Simulation summary

C14H9BrN2 (space group P2_1, No. 4) was studied in r2SCAN+rVV10, where its hole effective mass at 17° from the normal to the bc plane equals 1.7 m0, its hole effective mass along the b axis equals 3.3 m0 and its m* of holes at 17° from the c-axis equals 20 m0.
Lu2Si2O7 (space group P-1, No. 2) was studied in r2SCAN, where its hole eff. mass (7° from [110]) equals 6.7 m0 and its hole eff. mass (8° from [1−10]) equals 9.8 m0.
Zn3TeO6 (space group R-3, No. 148) was studied in r2SCAN, where its in-plane (ab) hole effective mass equals 2.9 m0 and its hole effective mass along [001] equals 2.3 m0.
Within r2SCAN+rVV10, Cs2CaBr3Cl (space group Immm, No. 71) is found to have a hole effective mass along the b axis of 3.9 m0, a hole effective mass along [001] of 4.9 m0 and a hole effective mass along a of 14 m0.